Calculated properties

compound & system & method & remark & ground-state QTAIM charge of O [e] & Bader charge of O with the core hole (hole charge included) [e] & spread of initial-state O 1s binding-energy shifts over like sites (maximum minus minimum) [eV] \\
\hline
amorphous SiO$_2$ bearing 4.1 OH groups per square nanometer & surface O atom (bonded to Si, and to Al of the adsorbate; 0.6 Å below the adsorbate-free surface's top heavy atom; one of 2 alike) beside the adsorbed product of the step O-H* + O-AlMeCl* → (O)2AlCl* + CH4 (earlier: AlMe2Cl monomer binds at O-H and loses Me as CH4), coverage 0.69 per nm² & r²SCAN on r²SCAN+rVV10 geometries & one small patch, and a learned potential made the glass; the surface is metastable, as it has a lower form; the product may have lower forms & -1.61 & -0.88 & 0.18 \\
clean α-Al$_2$O$_3$(0001) surface & surface O atom (bonded to 3 Al, and to Mo of the adsorbate; level with the adsorbate-free surface's top heavy atom; one of 2 alike) beside reacted MoF6 (split into F4Mo (on Al and O) and 2 × F (on Al)), coverage 0.73 per nm² & r²SCAN on r²SCAN+rVV10 geometries & other products may be lower & -1.46 & -0.90 & 0.15 \\